Task: estimate the r²SCAN+rVV10 result for Nd4SbTe3 (space group Cmmm, orthorhombic).
Answer: optical transmission window width above the lowest-energy plasmon 0.00 eV, width of the energy window where the principal components of Re ε differ in sign 0.00 eV, C* value in CIELAB colour space 14, perceptual lightness L* 52, a* (+ red, − green) -7 and b* value -12

Q: What does r2SCAN give for TaMoSe4 (space group P-6m2)?
A: The optical transmission window width above the lowest-energy plasmon is 0.18 eV, the width of the energy window where the principal components of Re ε differ in sign is 0.25 eV, the C* value in CIELAB colour space is 6, the perceptual lightness L* is 68, the a* (+ red, − green) is -5 and the b* value is -3.

Task: estimate the r²SCAN+rVV10 result for CsNd3Se4 (space group P6_3/mmc, hexagonal).
Answer: optical transmission window width above the lowest-energy plasmon 0.83 eV, width of the energy window where the principal components of Re ε differ in sign 0.63 eV, C* value in CIELAB colour space 30, perceptual lightness L* 38, a* (+ red, − green) 27 and b* value -12

Q: What does r2SCAN give for IrSr2 (space group Fm-3m, cubic)?
A: The optical transmission window width above the lowest-energy plasmon is 0.24 eV, the width of the energy window where the principal components of Re ε differ in sign is 0.00 eV, the C* value in CIELAB colour space is 19, the perceptual lightness L* is 65.5, the a* (+ red, − green) is 19 and the b* value is -5.

Q: What does r2SCAN give for MgN3Zr2 (space group Immm, orthorhombic)?
A: The optical transmission window width above the lowest-energy plasmon is 0.68 eV, the width of the energy window where the principal components of Re ε differ in sign is 0.74 eV, the C* value in CIELAB colour space is 26, the perceptual lightness L* is 52, the a* (+ red, − green) is 26 and the b* value is 5.

Q: What does r2SCAN give for Hf2MgN3 (space group Pnma, orthorhombic)?
A: The optical transmission window width above the lowest-energy plasmon is 1.02 eV, the width of the energy window where the principal components of Re ε differ in sign is 0.00 eV, the C* value in CIELAB colour space is 47, the perceptual lightness L* is 61, the a* (+ red, − green) is 21 and the b* value is 42.

Q: What does r2SCAN give for Pd6PrTh (space group Fm-3m, cubic)?
A: The optical transmission window width above the lowest-energy plasmon is 0.47 eV, the width of the energy window where the principal components of Re ε differ in sign is 0.00 eV, the C* value in CIELAB colour space is 3, the perceptual lightness L* is 77, the a* (+ red, − green) is 2 and the b* value is -3.

Task: estimate the r2SCAN result for MgOY (space group Cmce, orthorhombic).
Answer: optical transmission window width above the lowest-energy plasmon 0.15 eV, width of the energy window where the principal components of Re ε differ in sign 1.29 eV, C* value in CIELAB colour space 1, perceptual lightness L* 87.2, a* (+ red, − green) 0.00 and b* value 0.0